DFT results

PBEsol ΔSCF on r²SCAN+rVV10 geometries gives a Ru atom (bonded to 4 O) of intact adsorbed RuO4 on clean (110)-oriented InP surface (adsorption density 0.68 nm⁻²) (remark: not checked against measurements; partly dissociated, with a bond stretched by over 18%; at best metastable, as a reacted form is lower; less sure, as electrons probably drifted into a level that the hole pulls down; less sure for a transition metal in a compound) a Ru 3d5/2 XPS peak shift in binding energy, referenced to Ru with 4 bonded O neighbours in RuO<sub>4</sub> vapour of -8.39 eV.